Computed values

At the DD-RSH-CAM level, the Fe interstitial in cristobalite-like GeSe2 (I-42d) (remark: this charge state isn't settled) shows a shortest Fe–Se bond length, q = +2 of 2.55 Å, a shortest Fe–Se bond length, q = 0 of 2.48 Å, a shortest Fe–Se bond length, q = -2 of 2.45 Å and a shortest Fe–Se bond length, q = -4 of 2.45 Å.